Relaxed structures from a DFT study of these cases:
- trimethylindium adsorbed on a full inhibitor layer of aniline (bound by aniline + OH* → C6H6N* + H2O; 4.5 per nm²) on amorphous Al2O3 with 7.2 OH per nm²
- the reaction O-H* + InMe3 → O-InMe2* + CH4 (InMe3 = trimethylindium) at a full inhibitor layer of aniline (bound by aniline + OH* → C6H6N* + H2O; 4.5 per nm²) on amorphous Al2O3 with 7.2 OH per nm²
- the reaction [C6H6N]* + InMe3 → Me* + [C6H6N]InMe2 (InMe3 = trimethylindium) at a full inhibitor layer of aniline (bound by aniline + OH* → C6H6N* + H2O; 4.5 per nm²) on amorphous Al2O3 with 7.2 OH per nm²
- trimethylindium adsorbed on a full inhibitor layer of aniline (bound by aniline + OH* → C6H6N* + H2O; 4.5 per nm²), less one molecule per cell, on amorphous Al2O3 with 7.2 OH per nm²
- the reaction O-H* + InMe3 → O-InMe2* + CH4 (InMe3 = trimethylindium) at a full inhibitor layer of aniline (bound by aniline + OH* → C6H6N* + H2O; 4.5 per nm²), less one molecule per cell, on amorphous Al2O3 with 7.2 OH per nm²
- the reaction [C6H5N]H* + InMe3 → [C6H5N]InMe2* + CH4 (InMe3 = trimethylindium) at a full inhibitor layer of aniline (bound by aniline + OH* → C6H6N* + H2O; 4.5 per nm²), less one molecule per cell, on amorphous Al2O3 with 7.2 OH per nm²

They can include metastable forms and reference structures, such as a clean host or a free molecule. Learned potentials proposed many of the starting structures, and made any amorphous part.

A slab (Al36C33H48InN5O56), relaxed in r2SCAN+rVV10 with the first 52 atoms held:
179
Lattice="10.3634 0 0 -0.0736 10.699 0 0 0 32.5" pbc="T T F"
H 0.559 4.656 6
H 9.607 0.713 6.199
H 5.632 10.403 6.731
O 0.467 5.129 6.829
O 9.748 10.666 6.761
H 9.216 6.821 7.071
O 5.081 10.394 7.52
H 5.85 3.325 7.611
H 1.074 0.032 7.696
O 8.667 6.339 7.703
O 9.895 2.857 7.856
O 7.309 9.059 7.923
O 7.394 1.112 8.008
O 5.21 2.731 8.013
O 2.407 3.369 8.13
Al 9.449 4.684 8.081
Al 1.776 5.05 8.104
O 2.843 6.349 8.106
Al 8.641 10.293 8.097
O 1.708 0.529 8.281
Al 1.059 2.227 8.485
Al 5.694 1.061 8.626
O 7.882 4.029 8.639
O 9.609 8.793 8.656
Al 8.473 2.212 8.85
Al 5.698 9.097 8.78
Al 8.071 7.672 8.858
O 3.776 9.044 9.201
Al 3.864 3.176 9.336
O 0.419 4.942 9.326
O 9.387 0.712 9.424
Al 3.141 7.388 9.432
O 4.031 1.361 9.509
O 6.329 7.542 9.528
Al 2.936 10.63 9.5
O 5.972 10.427 9.972
Al 6.879 4.149 10.114
O 0.801 2.328 10.245
O 5.134 4.168 10.174
Al 10.305 8.272 10.16
O 1.593 7.613 10.329
O 9.011 7.104 10.36
O 7.605 2.534 10.503
O 2.728 4.054 10.619
Al 0.226 0.58 10.739
O 4.096 6.629 10.674
Al 0.954 4.024 10.781
O 1.936 10.629 10.955
O 7.274 5.504 11.122
Al 5.875 6.843 11.183
O 9.971 9.604 11.252
Al 4.009 4.947 11.604
Al 5.866 10.11 11.639
Al 8.895 5.933 11.711
O 10.072 4.555 11.956
Al 7.997 1.804 12.089
Al 1.992 7.287 12.083
O 9.72 1.313 12.206
O 6.368 8.458 12.218
O 4.381 10.554 12.511
O 6.873 0.525 12.597
O 2.49 5.664 12.564
O 5.244 5.955 12.613
O 0.286 7.43 12.668
Al 2.541 10.396 12.684
O 4.47 3.583 12.785
Al 10.096 9.126 12.904
O 7.568 3.111 13.147
O 2.742 8.547 13.072
O 2.316 1.42 13.326
O 8.635 5.929 13.516
O 0.871 10.243 13.531
Al 0.36 1.227 13.723
Al 3.513 2.539 13.811
Al 5.988 3.375 13.752
Al 9.74 4.352 13.824
Al 7.095 8.555 13.904
Al 5.408 0.234 14.03
O 8.842 8.581 13.983
Al 2.282 5.409 14.294
Al 5.161 6.178 14.309
O 0.268 2.895 14.353
O 5.089 1.917 14.495
O 0.583 5.523 14.543
Al 9.968 7.04 14.481
H 1.652 3.364 14.84
O 2.614 3.736 14.793
O 6.51 7.171 14.792
O 6.028 4.728 14.911
O 3.518 6.58 14.862
O 4.006 9.896 14.924
O 6.679 10.038 14.859
O 9.396 0.896 14.967
Al 2.88 8.335 14.957
Al 7.65 5.601 15.09
O 1.026 8.05 15.173
O 8.661 4.129 15.302
Al 8.106 0.066 15.824
Al 9.319 2.552 15.814
H 4.122 9.895 15.893
H 2.018 1.52 16.016
H 6.78 2.155 16.086
N 8.866 6.717 16.088
H 0.941 8.124 16.134
H 8.464 7.628 16.328
N 7.557 1.74 16.596
N 2.981 8.566 16.861
H 4.558 6.382 16.999
H 4.064 0.667 17.078
C 2.078 1.47 17.099
H 1.034 6.267 17.055
N 8.768 9.644 17.057
H 9.779 9.726 17.103
H 2.524 9.421 17.174
N 10.323 2.657 17.331
C 9.268 6.128 17.348
H 5.406 2.956 17.63
H 6.194 9.32 17.608
C 3.221 0.957 17.698
C 0.233 5.986 17.727
C 1.038 2.014 17.88
H 7.221 5.834 17.943
C 4.098 6.668 17.934
C 7.262 1.928 17.987
C 3.262 7.796 17.981
H 9.819 3.149 18.062
C 8.265 5.703 18.221
C 8.249 9.19 18.261
C 6.102 2.592 18.382
C 6.863 9.066 18.429
H 9.035 0.937 18.685
C 8.132 1.454 18.971
H 5.063 5.098 18.998
C 0.555 5.455 18.972
C 3.341 0.856 19.077
C 4.387 5.94 19.078
H 1.597 5.345 19.246
C 2.733 8.144 19.242
H 10.162 8.948 19.218
C 1.175 1.9 19.283
C 9.087 8.852 19.335
H 2.102 9.023 19.318
H 4.234 0.444 19.526
C 8.582 5.173 19.461
C 6.338 8.599 19.621
C 5.81 2.756 19.733
H 5.266 8.501 19.727
C 9.916 5.056 19.844
C 2.291 1.323 19.863
H 0.38 2.291 19.908
H 4.88 3.231 20.02
H 7.789 4.851 20.125
C 7.843 1.634 20.314
C 3.856 6.293 20.314
C 3.027 7.409 20.381
C 8.558 8.365 20.516
C 6.68 2.286 20.706
C 7.178 8.223 20.666
H 10.169 4.645 20.815
H 2.354 1.244 20.943
H 8.53 1.245 21.056
H 4.093 5.721 21.203
H 2.602 7.716 21.33
H 9.226 8.068 21.317
H 6.77 7.714 21.534
H 4.088 9.834 21.562
H 6.451 2.412 21.757
H 4.631 0.788 21.994
C 4.452 10.471 22.37
H 8.934 10.484 22.929
In 6.319 9.675 23.145
H 3.704 10.462 23.166
H 8.043 1.207 23.365
C 8.183 0.142 23.549
H 5.492 7.061 23.563
H 7.185 7.206 24.075
C 6.213 7.701 24.075
H 8.468 0.005 24.593
H 5.891 7.801 25.114

A slab (Al36C33H48InN5O56), relaxed in r2SCAN+rVV10 with the first 52 atoms held:
179
Lattice="10.3634 0 0 -0.0736 10.699 0 0 0 32.5" pbc="T T F"
H 0.559 4.656 6
H 9.607 0.713 6.199
H 5.632 10.403 6.731
O 0.467 5.129 6.829
O 9.748 10.666 6.761
H 9.216 6.821 7.071
O 5.081 10.394 7.52
H 5.85 3.325 7.611
H 1.074 0.032 7.696
O 8.667 6.339 7.703
O 9.895 2.857 7.856
O 7.309 9.059 7.923
O 7.394 1.112 8.008
O 5.21 2.731 8.013
O 2.407 3.369 8.13
Al 9.449 4.684 8.081
Al 1.776 5.05 8.104
O 2.843 6.349 8.106
Al 8.641 10.293 8.097
O 1.708 0.529 8.281
Al 1.059 2.227 8.485
Al 5.694 1.061 8.626
O 7.882 4.029 8.639
O 9.609 8.793 8.656
Al 8.473 2.212 8.85
Al 5.698 9.097 8.78
Al 8.071 7.672 8.858
O 3.776 9.044 9.201
Al 3.864 3.176 9.336
O 0.419 4.942 9.326
O 9.387 0.712 9.424
Al 3.141 7.388 9.432
O 4.031 1.361 9.509
O 6.329 7.542 9.528
Al 2.936 10.63 9.5
O 5.972 10.427 9.972
Al 6.879 4.149 10.114
O 0.801 2.328 10.245
O 5.134 4.168 10.174
Al 10.305 8.272 10.16
O 1.593 7.613 10.329
O 9.011 7.104 10.36
O 7.605 2.534 10.503
O 2.728 4.054 10.619
Al 0.226 0.58 10.739
O 4.096 6.629 10.674
Al 0.954 4.024 10.781
O 1.936 10.629 10.955
O 7.274 5.504 11.122
Al 5.875 6.843 11.183
O 9.971 9.604 11.252
Al 4.009 4.947 11.604
Al 5.868 10.11 11.639
Al 8.895 5.932 11.712
O 10.072 4.553 11.956
Al 7.998 1.805 12.089
Al 1.992 7.285 12.082
O 9.721 1.311 12.207
O 6.367 8.457 12.215
O 4.381 10.555 12.505
O 6.872 0.53 12.593
O 2.492 5.663 12.568
O 5.243 5.956 12.614
O 0.286 7.428 12.666
Al 2.542 10.397 12.685
O 4.468 3.585 12.787
Al 10.095 9.125 12.903
O 7.572 3.111 13.149
O 2.744 8.545 13.07
O 2.314 1.42 13.329
O 8.634 5.926 13.516
O 0.874 10.238 13.532
Al 0.358 1.221 13.726
Al 5.989 3.377 13.75
Al 3.511 2.54 13.812
Al 9.736 4.347 13.826
Al 7.092 8.553 13.903
Al 5.403 0.238 14.027
O 8.84 8.578 13.978
Al 2.282 5.408 14.298
Al 5.159 6.176 14.311
O 0.262 2.889 14.357
O 5.089 1.921 14.493
O 0.582 5.518 14.541
Al 9.967 7.036 14.477
H 1.651 3.361 14.847
O 2.611 3.733 14.8
O 6.505 7.171 14.793
O 6.67 10.036 14.849
O 6.029 4.728 14.911
O 3.517 6.581 14.872
Al 2.878 8.341 14.948
O 3.987 9.922 14.915
O 9.397 0.883 14.97
Al 7.651 5.602 15.093
O 1.026 8.041 15.174
O 8.662 4.13 15.309
Al 8.099 0.054 15.823
Al 9.313 2.544 15.813
H 4.082 9.926 15.888
H 6.78 2.138 16.04
H 2.029 1.473 16.099
N 8.866 6.728 16.082
H 0.943 8.096 16.137
H 8.469 7.647 16.31
N 7.548 1.736 16.574
N 2.977 8.603 16.848
H 1.02 6.159 17.03
H 4.782 6.628 17.026
N 8.716 9.599 17.048
H 9.727 9.654 17.112
H 4.031 0.604 17.24
C 2.058 1.446 17.185
H 2.455 9.423 17.153
N 10.306 2.656 17.338
C 9.255 6.159 17.354
H 5.386 2.999 17.52
H 6.126 9.319 17.571
C 0.214 5.948 17.721
C 3.178 0.93 17.827
C 1.003 2.017 17.925
C 4.221 6.804 17.935
C 7.222 1.964 17.953
H 9.791 3.166 18.049
H 7.205 6.016 17.98
C 3.266 7.834 17.963
C 6.06 2.651 18.299
C 8.241 5.823 18.252
C 8.163 9.231 18.275
C 6.774 9.146 18.428
H 8.963 0.965 18.719
C 8.065 1.509 18.969
H 5.278 5.297 19.008
C 0.517 5.425 18.974
C 4.511 6.059 19.067
C 3.264 0.87 19.213
H 1.553 5.249 19.236
C 2.626 8.076 19.194
C 1.105 1.943 19.333
H 1.888 8.87 19.253
H 10.052 9.014 19.277
C 8.973 8.963 19.386
C 8.539 5.311 19.504
C 5.741 2.862 19.636
H 4.147 0.47 19.694
C 6.22 8.845 19.663
H 5.142 8.798 19.76
H 0.298 2.357 19.927
H 4.808 3.352 19.886
C 9.868 5.115 19.87
C 2.201 1.374 19.957
H 7.736 5.061 20.187
C 7.749 1.738 20.299
C 3.857 6.294 20.271
C 2.906 7.31 20.315
C 6.587 2.419 20.642
C 8.413 8.646 20.611
H 10.109 4.711 20.847
C 7.031 8.592 20.763
H 2.233 1.335 21.04
H 8.411 1.357 21.069
H 4.081 5.703 21.15
H 2.318 7.463 21.215
H 9.063 8.447 21.455
H 0.967 9.703 21.536
H 6.332 2.578 21.682
H 6.591 8.355 21.724
H 5.396 10.685 21.745
H 4.267 1.133 22.353
C 4.786 0.199 22.567
C 1.191 9.561 22.596
In 3.329 9.26 22.875
H 0.621 8.708 22.966
H 0.855 10.457 23.122
H 4.961 7.073 23.298
H 5.389 0.33 23.469
H 3.287 6.612 23.662
C 4.031 7.403 23.762
H 4.224 7.555 24.826

A slab (Al36C33H48InN5O56), relaxed in r2SCAN+rVV10 with the first 52 atoms held:
179
Lattice="10.3634 0 0 -0.0736 10.699 0 0 0 32.5" pbc="T T F"
H 0.559 4.656 6
H 9.607 0.713 6.199
H 5.632 10.403 6.731
O 0.467 5.129 6.829
O 9.748 10.666 6.761
H 9.216 6.821 7.071
O 5.081 10.394 7.52
H 5.85 3.325 7.611
H 1.074 0.032 7.696
O 8.667 6.339 7.703
O 9.895 2.857 7.856
O 7.309 9.059 7.923
O 7.394 1.112 8.008
O 5.21 2.731 8.013
O 2.407 3.369 8.13
Al 9.449 4.684 8.081
Al 1.776 5.05 8.104
O 2.843 6.349 8.106
Al 8.641 10.293 8.097
O 1.708 0.529 8.281
Al 1.059 2.227 8.485
Al 5.694 1.061 8.626
O 7.882 4.029 8.639
O 9.609 8.793 8.656
Al 8.473 2.212 8.85
Al 5.698 9.097 8.78
Al 8.071 7.672 8.858
O 3.776 9.044 9.201
Al 3.864 3.176 9.336
O 0.419 4.942 9.326
O 9.387 0.712 9.424
Al 3.141 7.388 9.432
O 4.031 1.361 9.509
O 6.329 7.542 9.528
Al 2.936 10.63 9.5
O 5.972 10.427 9.972
Al 6.879 4.149 10.114
O 0.801 2.328 10.245
O 5.134 4.168 10.174
Al 10.305 8.272 10.16
O 1.593 7.613 10.329
O 9.011 7.104 10.36
O 7.605 2.534 10.503
O 2.728 4.054 10.619
Al 0.226 0.58 10.739
O 4.096 6.629 10.674
Al 0.954 4.024 10.781
O 1.936 10.629 10.955
O 7.274 5.504 11.122
Al 5.875 6.843 11.183
O 9.971 9.604 11.252
Al 4.009 4.947 11.604
Al 5.865 10.104 11.626
Al 8.9 5.943 11.722
O 10.076 4.563 11.962
Al 8.001 1.815 12.095
Al 1.983 7.254 12.093
O 9.717 1.281 12.235
O 6.382 8.465 12.217
O 4.376 10.574 12.463
O 6.865 0.538 12.564
O 2.493 5.632 12.595
O 5.259 5.937 12.603
O 0.26 7.421 12.641
Al 2.557 10.401 12.676
O 4.434 3.569 12.786
Al 10.08 9.116 12.878
O 2.731 8.549 13.035
O 7.571 3.097 13.186
O 2.305 1.413 13.381
O 8.659 5.945 13.542
O 0.849 10.225 13.573
Al 5.965 3.381 13.729
Al 0.366 1.234 13.761
Al 9.775 4.384 13.843
Al 3.476 2.577 13.907
Al 7.103 8.586 13.908
Al 5.429 0.259 13.969
O 8.861 8.601 14.011
Al 2.331 5.322 14.35
Al 5.18 6.166 14.298
O 0.164 2.878 14.352
O 5.106 1.918 14.477
O 0.623 5.571 14.544
Al 10.005 7.074 14.514
O 3.552 6.588 14.825
O 6.525 7.181 14.763
O 4.115 9.793 14.828
O 6.707 10.098 14.811
O 6.065 4.73 14.906
Al 2.954 8.3 14.928
O 2.866 3.797 15.02
H 0.796 9.125 14.995
Al 7.668 5.633 15.092
O 9.463 0.828 15.152
O 1.032 8.19 15.162
O 8.719 4.199 15.372
Al 9.342 2.575 15.804
H 4.167 9.845 15.807
Al 8.021 0.107 15.906
H 2.527 0.54 15.893
H 6.847 2.296 16.013
N 8.815 6.815 16.133
H 8.382 7.744 16.243
H 4.131 1.073 16.458
N 7.552 1.856 16.603
C 3.071 1.033 16.695
H 1.517 6.778 16.702
H 1.028 5.107 16.813
H 2.788 5.574 16.841
N 3.123 8.56 16.83
H 5.467 7.228 16.906
In 2.433 3.02 17.121
C 1.773 5.826 17.138
H 2.314 9.071 17.17
H 0.433 0.164 17.268
N 8.111 9.585 17.258
H 5.575 10.403 17.254
N 0.101 2.803 17.354
H 5.681 3.634 17.415
C 9.137 6.461 17.488
H 2.944 0.469 17.614
H 7.802 4.78 17.561
H 9.033 9.329 17.577
H 10.213 3.72 17.727
C 4.892 7.199 17.825
H 0.18 8.038 17.775
C 3.674 7.891 17.901
C 7.178 2.175 17.955
C 8.501 5.393 18.113
C 6.173 3.104 18.23
H 1.769 5.921 18.21
C 5.934 10.087 18.228
C 0.445 0.564 18.276
C 9.998 7.236 18.26
C 7.229 9.574 18.35
C 0.262 1.932 18.467
H 8.57 0.83 18.848
H 3.567 4.723 18.924
H 6.41 6.148 18.882
C 7.809 1.562 19.033
C 2.843 3.922 19.025
C 5.439 6.613 18.956
C 3.046 7.918 19.158
H 2.135 8.487 19.247
H 0.58 9.366 19.209
H 4.138 10.685 19.218
C 5.124 10.252 19.337
H 1.934 4.345 19.44
C 0.515 10.427 19.371
C 5.841 3.397 19.549
C 8.707 5.107 19.455
C 10.21 6.955 19.604
C 7.643 9.161 19.623
H 3.214 3.146 19.692
C 0.295 2.426 19.774
H 5.119 4.164 19.754
H 8.635 8.758 19.752
H 0.144 3.482 19.937
H 8.177 4.279 19.902
C 9.563 5.892 20.212
C 4.792 6.638 20.186
H 0.525 7.564 20.187
C 7.441 1.822 20.342
C 3.575 7.298 20.273
C 6.447 2.747 20.612
C 5.559 9.873 20.599
C 0.622 0.221 20.668
C 6.819 9.306 20.726
C 0.488 1.588 20.859
H 7.94 1.288 21.14
H 5.245 6.177 21.056
H 3.051 7.362 21.222
H 9.723 5.679 21.262
H 4.916 9.999 21.461
H 0.67 10.247 21.508
H 6.156 2.977 21.63
H 7.177 8.982 21.698
H 0.507 2.01 21.857

A slab (Al36C32H44InN5O56), relaxed in r2SCAN+rVV10 with the first 52 atoms held:
174
Lattice="10.3634 0 0 -0.0736 10.699 0 0 0 32.5" pbc="T T F"
H 0.559 4.656 6
H 9.607 0.713 6.199
H 5.632 10.403 6.731
O 0.467 5.129 6.829
O 9.748 10.666 6.761
H 9.216 6.821 7.071
O 5.081 10.394 7.52
H 5.85 3.325 7.611
H 1.074 0.032 7.696
O 8.667 6.339 7.703
O 9.895 2.857 7.856
O 7.309 9.059 7.923
O 7.394 1.112 8.008
O 5.21 2.731 8.013
O 2.407 3.369 8.13
Al 9.449 4.684 8.081
Al 1.776 5.05 8.104
O 2.843 6.349 8.106
Al 8.641 10.293 8.097
O 1.708 0.529 8.281
Al 1.059 2.227 8.485
Al 5.694 1.061 8.626
O 7.882 4.029 8.639
O 9.609 8.793 8.656
Al 8.473 2.212 8.85
Al 5.698 9.097 8.78
Al 8.071 7.672 8.858
O 3.776 9.044 9.201
Al 3.864 3.176 9.336
O 0.419 4.942 9.326
O 9.387 0.712 9.424
Al 3.141 7.388 9.432
O 4.031 1.361 9.509
O 6.329 7.542 9.528
Al 2.936 10.63 9.5
O 5.972 10.427 9.972
Al 6.879 4.149 10.114
O 0.801 2.328 10.245
O 5.134 4.168 10.174
Al 10.305 8.272 10.16
O 1.593 7.613 10.329
O 9.011 7.104 10.36
O 7.605 2.534 10.503
O 2.728 4.054 10.619
Al 0.226 0.58 10.739
O 4.096 6.629 10.674
Al 0.954 4.024 10.781
O 1.936 10.629 10.955
O 7.274 5.504 11.122
Al 5.875 6.843 11.183
O 9.971 9.604 11.252
Al 4.009 4.947 11.604
Al 5.871 10.104 11.629
Al 8.903 5.942 11.723
O 10.092 4.572 11.975
Al 7.999 1.809 12.092
Al 1.982 7.267 12.093
O 9.717 1.28 12.228
O 6.382 8.458 12.211
O 4.377 10.559 12.47
O 6.874 0.527 12.572
O 2.488 5.647 12.588
O 5.241 5.948 12.614
O 4.473 3.543 12.718
O 0.262 7.421 12.654
Al 2.552 10.389 12.686
Al 10.074 9.115 12.881
O 2.732 8.544 13.056
O 7.572 3.091 13.181
O 2.293 1.407 13.354
O 8.667 5.947 13.54
O 0.845 10.22 13.575
Al 5.966 3.382 13.711
Al 0.36 1.231 13.751
Al 3.486 2.569 13.812
Al 9.787 4.395 13.86
Al 7.093 8.575 13.901
Al 5.4 0.251 13.987
O 8.85 8.607 14.013
O 0.156 2.873 14.347
Al 2.323 5.353 14.331
Al 5.155 6.17 14.314
O 5.091 1.922 14.459
Al 9.996 7.076 14.533
O 0.628 5.575 14.624
O 6.513 7.175 14.764
O 6.67 10.071 14.819
O 2.864 3.802 14.874
O 6.047 4.728 14.889
O 3.527 6.599 14.874
O 4.015 9.883 14.857
Al 2.914 8.318 14.962
H 0.756 9.117 15.046
O 9.448 0.819 15.123
Al 7.654 5.625 15.079
O 1.008 8.184 15.183
O 8.695 4.195 15.353
Al 9.301 2.568 15.775
H 4.025 9.973 15.834
Al 8.025 0.073 15.886
H 6.845 2.201 15.85
N 8.818 6.789 16.114
H 2.489 0.59 16.233
H 8.365 7.7 16.274
N 7.519 1.835 16.522
H 4.118 1.217 16.615
N 3.038 8.621 16.849
C 3.075 1.199 16.921
In 2.347 3.193 16.943
H 5.437 7.391 16.908
H 5.406 3.404 16.977
H 2.21 9.104 17.182
N 8.188 9.562 17.237
H 0.224 0.234 17.324
N 0.047 2.871 17.299
H 1.907 5.812 17.26
C 9.199 6.384 17.441
H 5.648 10.368 17.392
H 9.122 9.258 17.482
H 10.184 3.814 17.618
H 7.594 4.96 17.617
H 0.547 7.669 17.599
H 3.56 5.427 17.734
C 7.012 2.238 17.803
C 2.527 5.103 17.805
C 4.879 7.36 17.838
H 3 0.774 17.919
C 5.869 3.037 17.889
C 3.642 8.016 17.928
C 8.409 5.462 18.127
C 10.248 6.991 18.129
C 0.354 0.673 18.306
C 6.08 10.075 18.346
C 0.284 2.061 18.433
C 7.386 9.575 18.389
H 2.227 5.122 18.85
H 8.489 1.187 18.949
H 6.394 6.274 18.862
C 5.428 6.742 18.949
C 7.625 1.83 18.986
C 5.33 3.369 19.128
H 4.449 3.995 19.178
C 3.05 8.072 19.199
H 2.155 8.667 19.31
H 0.466 9.502 19.306
C 0.485 10.577 19.418
H 4.338 10.644 19.438
C 8.6 5.205 19.477
C 0.084 6.725 19.481
C 5.335 10.227 19.501
C 7.877 9.153 19.63
C 0.528 2.627 19.689
H 8.86 8.709 19.687
H 0.503 3.704 19.795
H 7.943 4.51 19.98
H 0.904 7.197 20.001
C 7.089 2.168 20.219
C 9.614 5.855 20.165
C 4.783 6.733 20.18
C 5.93 2.929 20.3
C 3.59 7.431 20.298
C 0.767 0.438 20.674
C 5.852 9.854 20.733
C 0.768 1.821 20.795
C 7.123 9.297 20.784
H 5.236 6.243 21.033
H 7.578 1.806 21.115
H 9.764 5.672 21.223
H 5.498 3.182 21.262
H 3.09 7.503 21.259
H 0.855 10.504 21.537
H 5.262 9.972 21.634
H 7.536 8.962 21.729
H 0.948 2.284 21.758

A slab (Al36C33H48InN5O56), relaxed in r2SCAN+rVV10 with the first 52 atoms held:
179
Lattice="10.3634 0 0 -0.0736 10.699 0 0 0 32.5" pbc="T T F"
H 0.559 4.656 6
H 9.607 0.713 6.199
H 5.632 10.403 6.731
O 0.467 5.129 6.829
O 9.748 10.666 6.761
H 9.216 6.821 7.071
O 5.081 10.394 7.52
H 5.85 3.325 7.611
H 1.074 0.032 7.696
O 8.667 6.339 7.703
O 9.895 2.857 7.856
O 7.309 9.059 7.923
O 7.394 1.112 8.008
O 5.21 2.731 8.013
O 2.407 3.369 8.13
Al 9.449 4.684 8.081
Al 1.776 5.05 8.104
O 2.843 6.349 8.106
Al 8.641 10.293 8.097
O 1.708 0.529 8.281
Al 1.059 2.227 8.485
Al 5.694 1.061 8.626
O 7.882 4.029 8.639
O 9.609 8.793 8.656
Al 8.473 2.212 8.85
Al 5.698 9.097 8.78
Al 8.071 7.672 8.858
O 3.776 9.044 9.201
Al 3.864 3.176 9.336
O 0.419 4.942 9.326
O 9.387 0.712 9.424
Al 3.141 7.388 9.432
O 4.031 1.361 9.509
O 6.329 7.542 9.528
Al 2.936 10.63 9.5
O 5.972 10.427 9.972
Al 6.879 4.149 10.114
O 0.801 2.328 10.245
O 5.134 4.168 10.174
Al 10.305 8.272 10.16
O 1.593 7.613 10.329
O 9.011 7.104 10.36
O 7.605 2.534 10.503
O 2.728 4.054 10.619
Al 0.226 0.58 10.739
O 4.096 6.629 10.674
Al 0.954 4.024 10.781
O 1.936 10.629 10.955
O 7.274 5.504 11.122
Al 5.875 6.843 11.183
O 9.971 9.604 11.252
Al 4.009 4.947 11.604
Al 5.9 10.13 11.634
Al 8.895 5.947 11.702
O 10.037 4.547 11.94
Al 8.079 1.811 12.11
Al 1.995 7.255 12.08
O 6.399 8.477 12.22
O 9.766 1.269 12.294
O 4.396 10.549 12.466
O 6.863 0.595 12.59
O 2.489 5.632 12.597
O 5.25 5.963 12.61
O 0.263 7.392 12.65
Al 2.551 10.408 12.655
O 4.517 3.576 12.756
Al 10.078 9.107 12.88
O 2.781 8.517 13.026
O 7.698 3.189 13.166
O 2.372 1.417 13.285
O 8.6 5.931 13.527
O 0.908 10.153 13.47
Al 6.04 3.394 13.706
Al 3.522 2.565 13.805
Al 9.564 4.297 13.767
Al 7.091 8.581 13.912
Al 5.39 0.268 13.974
Al 0.446 1.075 14.039
O 8.844 8.577 13.994
O 0.208 2.892 14.347
Al 2.268 5.35 14.341
Al 5.148 6.179 14.3
Al 9.991 6.99 14.442
O 5.138 1.948 14.484
O 0.532 5.428 14.525
H 1.095 3.23 14.627
O 6.491 7.191 14.8
O 6.617 10.059 14.841
O 2.7 3.713 14.877
O 6.048 4.739 14.891
O 3.525 6.579 14.869
Al 2.904 8.341 14.877
O 4.009 9.912 14.855
O 9.068 1.058 15.021
Al 7.631 5.666 15.11
O 1.078 7.93 15.125
O 8.637 4.182 15.388
H 2.274 0.369 15.844
H 4.025 9.974 15.83
Al 7.872 0.16 15.921
C 1.203 0.557 15.856
H 0.643 10.273 15.924
H 6.708 2.271 16.02
Al 9.124 2.591 15.984
N 8.847 6.822 16.098
H 1.077 7.894 16.091
H 8.438 7.76 16.192
N 7.359 1.899 16.715
H 0.976 1.031 16.803
N 2.911 8.684 16.796
H 5.419 3.685 17.038
H 1.589 5.685 16.958
H 2.21 9.39 17.012
H 3.357 5.626 17.073
H 5.209 7.33 17.105
H 4.188 1.087 17.199
In 2.418 3.14 17.178
N 8.301 9.674 17.217
H 9.279 9.435 17.327
N 10.281 3.006 17.449
C 2.431 5.236 17.483
C 9.131 6.469 17.466
H 10.155 4.015 17.552
H 7.383 5.223 17.627
H 5.709 10.147 17.598
H 0.559 7.664 17.735
C 3.404 1.385 17.895
H 2.696 0.579 18.044
C 6.855 2.384 17.966
C 5.811 3.312 17.982
C 4.628 7.453 18.015
C 3.434 8.193 17.97
C 8.228 5.66 18.153
C 10.185 7.016 18.197
H 10.097 0.435 18.352
C 7.624 9.625 18.439
H 2.382 5.531 18.529
C 6.266 9.956 18.512
C 0.228 2.492 18.736
H 3.868 1.659 18.84
C 0.161 1.132 19.061
H 8.204 1.269 19.209
C 7.388 1.973 19.185
C 5.257 3.738 19.183
H 4.432 4.439 19.172
H 6.034 6.401 19.218
C 5.094 6.932 19.208
C 2.788 8.438 19.196
H 1.9 9.065 19.194
H 0.785 4.419 19.492
C 8.34 5.427 19.516
C 10.303 6.787 19.564
H 9.33 9.069 19.603
C 8.284 9.339 19.638
C 0.749 3.362 19.708
C 5.626 10.073 19.733
H 4.584 10.361 19.754
H 7.609 4.804 20.008
H 0.77 7.228 20.098
C 9.374 6.009 20.233
C 0.614 0.676 20.292
C 6.838 2.403 20.383
C 5.751 3.268 20.393
C 4.403 7.118 20.401
C 3.256 7.903 20.386
H 0.461 10.32 20.525
C 1.203 2.898 20.933
C 7.631 9.42 20.858
C 6.298 9.805 20.918
C 1.151 1.544 21.233
H 7.26 2.034 21.31
H 5.304 3.59 21.327
H 9.465 5.839 21.299
H 4.789 6.713 21.329
H 2.728 8.114 21.311
H 1.6 3.607 21.651
H 8.179 9.193 21.768
H 5.786 9.883 21.868
H 1.508 1.172 22.185
